DFT results

Crystal, Space group, Method, Result
Y6AuC3, No. 11, DFT (r2SCAN), worst-axis ρ0λ 80.4 ×10⁻¹⁶ Ω m²; current spin polarization 0.0 %
LaCo2Ga2B, No. 123, DFT (r2SCAN), worst-axis ρ0λ 30.4 ×10⁻¹⁶ Ω m²; current spin polarization 76 %
Cu6ZnAl2, C2/c, DFT (r2SCAN), worst-axis ρ0λ 10.9 ×10⁻¹⁶ Ω m²
CaYAu6, No. 12, DFT (r2SCAN), worst-axis ρ0λ 15.0 ×10⁻¹⁶ Ω m²
Ti3Ni2Pd3, No. 71, DFT (r2SCAN), worst-axis ρ0λ 21.9 ×10⁻¹⁶ Ω m²
La2Ni4ZnSi3, No. 115, DFT (r2SCAN), worst-axis ρ0λ 26.1 ×10⁻¹⁶ Ω m²
Cs2Sn2Sb2Te, No. 12, r2SCAN+rVV10, worst-axis ρ0λ 352 ×10⁻¹⁶ Ω m²
Sr2Au3In5, No. 36, DFT (r2SCAN), worst-axis ρ0λ 46.1 ×10⁻¹⁶ Ω m²
CaCo2SiB, No. 107, DFT (r2SCAN), worst-axis ρ0λ 17.2 ×10⁻¹⁶ Ω m²
YScPt4Si2, No. 38, DFT (r2SCAN), worst-axis ρ0λ 37.7 ×10⁻¹⁶ Ω m²
Fe2PtAu, No. 47, DFT (r2SCAN), worst-axis ρ0λ 14.4 ×10⁻¹⁶ Ω m²; current spin polarization 55 %
SrCaAg3, No. 63, DFT (r2SCAN), worst-axis ρ0λ 24.1 ×10⁻¹⁶ Ω m²
YRh2P, Cmcm, DFT (r2SCAN), worst-axis ρ0λ 31.6 ×10⁻¹⁶ Ω m²
ScAgGe, No. 187, DFT (r2SCAN), worst-axis ρ0λ 146 ×10⁻¹⁶ Ω m²
La2Pd2Ge3, Cmcm, DFT (r2SCAN), worst-axis ρ0λ 51.1 ×10⁻¹⁶ Ω m²
Ba6RhPdAu, No. 163, DFT (r2SCAN), worst-axis ρ0λ 46.5 ×10⁻¹⁶ Ω m²